Computed values

Within r2SCAN-D4//ωB97X-D3(BJ), the gas-phase ion-pair formation e⁻ + P(iPr)Cl2 → P(iPr)Cl⁺ + Cl⁻ + e⁻ (remark: not checked against measurements) is found to have an Eth (thermochemical, 0 K) of 7.77 eV.
Within r2SCAN+rVV10, Sc-doped wurtzite GaN with Sc on 41.7% of cation sites ((0001) film, +3% epitaxial strain, one Ga28Sc20N48 SQS supercell) is found to have a cell volume normalized per cation site of 25.28 Å^3, a ratio of lattice constants c/a of 1.443, a mean internal coordinate u of 0.4107 and a σ∥ (mean in-plane stress, tensile positive) of 6.4 GPa.
Within r2SCAN+rVV10, polar orthorhombic (Pca21) ZrO2 with Y on 6.25% of the cation sites and compensating vacancies on 1.56% of the O sites ((001) film, -3% epitaxial strain, one Zr30Y2O63 SQS supercell) is found to have a ρ of 6.184 g/cm3 and an effective polar phonon frequency ω_eff of 318 cm^-1.
Within r2SCAN+rVV10, ClF3 adsorbed on OH-terminated amorphous SiO2 (4.1 OH nm⁻²) (molecularly adsorbed at 0.69 per nm²) (remark: this method missed its lab check; one small patch, and a learned potential made the glass; the surface is metastable, as it has a lower form) is found to have a ΔE_ads (negative means binding) of -0.76 eV.
Within scalar-relativistic r2SCAN, a free pair of neutral argon and tantalum atoms (unrestricted formalism, lowest electronic state obtained) is found to have an expectation value of S² at a separation of 1.3 Å of 3.76, an expectation value of S² at a separation of 1.4 Å of 3.76, an expectation value of S² at a separation of 1.5 Å of 3.77, an expectation value of S² at a separation of 1.6 Å of 3.77, an expectation value of S² at a separation of 1.8 Å of 3.79 and an expectation value of S² at a separation of 2 Å of 3.78.
Within r²SCAN, tungsten at the coincidence-lattice interface between the (110) face of Mo and the (0001) face of Ti (area per solute 1.05 nm², surface cell ratio 15:14, relative rotation 0.4°, residual Ti strain 1.4% / -0.6%) (remark: this method missed its lab check; an idealized interface, with no sites tried inside the Ti; the partner has distorted; a lower, rearranged form isn't counted; the host has moments that may be an artifact) is found to have a change in Griffith work of interfacial separation per solute atom (Rice-Wang, negative if embrittling), solute on the titanium fracture surface of 3.07 eV and a change in ideal work of separation per area, solute remaining on the Ti surface of 0.47 J m⁻².
layered hexagonal (held flat) Al0.67Sc0.33N with Ge on 18.8% of the cation sites and compensating vacancies on 6.25% of the cation sites (stress-free, one quasi-random Al20Sc16Ge9N48 cell) was studied in r2SCAN+rVV10, where its ECN of N equals 4.0 and its mean interatomic distance from N to its bonded neighbors equals 1.994 Å.
the reaction Ru(cyclo[CCHCHCHCH])(Cp)* → Ru(Cp)* + cyclo[CCHCHCHCH]* on Ru(10-11) was studied in rev-vdW-DF2, where its Ru-C separation at the saddle point for the dissociating bond equals 2.63 Å, its magnitude of the TS imaginary frequency with the slab atoms held fixed equals 150 cm^-1, its net Bader charge on the adsorbate in the activated complex equals -0.47 e and its ZPVE correction to the forward barrier height equals -0.08 eV.
A magnesium interstitial in gamma-InSe (best-case growth conditions for incorporation, μ_Mg = -1.64 eV with the elemental standard state as zero) was studied in r2SCAN+rVV10 with HSE06 band edges + a hydrogenic model with r2SCAN's band mass (remark: a lower state may be missing; not checked against measurements), where its formation energy in the +1 charge state with the Fermi level at the valence band maximum equals 0.88 eV.
Within PBEsol + Boltzmann transport with a constant mean free path, Rb2Hg7 (P-3m1) (r2SCAN structure) (remark: the same calculation in r2SCAN missed its lab check) is found to have a 295 K ordinary Hall coeff. (low field, B along a, − for electrons, + for holes) of -3.54 ×10⁻¹⁰ m³/C, an ordinary Hall coefficient R0 in the low-field limit (T = 295 K, H ∥ c, negative for electrons) of 2.91 ×10⁻¹⁰ m³/C and a directional mean of the ordinary Hall coefficient for ωcτ ≪ 1 at 295 K (RH < 0 for electrons) of -1.39 ×10⁻¹⁰ m³/C.
polar orthorhombic (Pca21) ZrO2 with Sr on 6.25% of the cation sites and compensating vacancies on 3.12% of the O sites ((111) film at 0% biaxial strain, one quasi-random Zr30Sr2O62 cell, single domain, axis 1 the long one and 3 along the polarization as counted from fluorite) was studied in LDA (remark: not checked against measurements), where its substrate-clamped piezoelectric constant d33,f in the out-of-plane direction equals -2.80 pm/V.
Within PBEsol ΔSCF on r2SCAN+rVV10 geometries, a C atom (bonded to 3 H and C; one of 2 alike) of intact adsorbed HNEt2 on a-Al2O3 with OH coverage of 7.2 nm⁻² (adsorbate coverage of 0.90 per nm²) (remark: not checked against measurements; one small patch, and a learned potential made the glass; the surface is metastable, as it has a lower form) is found to have a core-level C 1s binding-energy shift (relative to C bonded to 3 H and C in gaseous HNEt2) of -0.25 eV.